First-principles data

Compound & System & Theory & Remark & ΔE_seg for the lowest-energy segregation site, bulk CuAl₂ substitutional reference (negative = attractive) [eV] \\
\hline
Al-site Sn at the symmetric tilt grain boundary with (101) boundary plane and [010] tilt axis in θ-CuAl₂ & one solute atom per 0.92 nm² & PBEsol & not checked against measurements; a lower structure of the clean boundary exists & -0.32 \\